* shorted MIM capacitor with a wurtzite Al0.67Sc0.33N(0001) dielectric and Mo(110) electrodes, 8 cation planes thick, ordered alloy with zigzag chains of the rarer cation, bcc Mo strained to fit the film, abrupt single-domain model, with 2/3 N added for each outermost cation at its top interface, polarized toward the top interface, at the interface that the polarization points toward: r2SCAN+rVV10 (remark: not checked against measurements) interfacial N–Mo contact density (N in the film, Mo in the electrode) 21.7 per nm², minimum distance between N in the film and Mo in the electrode 2.00 Å, average N–Mo contact length (N in the film, Mo in the electrode) 2.08 Å, interfacial Sc–Mo contact density (Sc in the film, Mo in the electrode) 8.4 per nm², minimum distance between Sc in the film and Mo in the electrode 3.14 Å, average Sc–Mo contact length (Sc in the film, Mo in the electrode) 3.47 Å